Task: estimate the transition-state theory on rev-vdW-DF2//r²SCAN+rVV10 result for the reaction Cl* + SiMe3* → SiMe3Cl (ligand's removal by a reducing agent's fragment; following SiMe3Cl → SiMe3* + Cl*; the grafted Si is bonded to one Rh of the surface) on clean Rh(111) (0.99 nm² cell) (remark: not checked against measurements; its electronic state is in doubt; r2SCAN+rVV10's magnetism here may be an artefact).
Answer: log10 of the rate constant in s⁻¹ at 100 °C -8.5, log10 of the rate constant in s⁻¹ at 200 °C -4.0, log10 of the rate constant in s⁻¹ at 300 °C -1.1 and log10 of the rate constant in s⁻¹ at 400 °C 1.0

Q: What does HSE06 give for the F dopant at the O site of amorphous In-Ga-O with cation ratio In:Ga = 1:2 (mean over 4 sites with 2 In + 1 Ga around the replaced O) (remark: a learned potential made the glass; not checked against measurements)?
A: The Fermi level, counted upwards from the conduction band minimum, at which the ion takes two electrons and parts into a neutral O vacancy and a distant ion (charge +1) is 0.28 eV.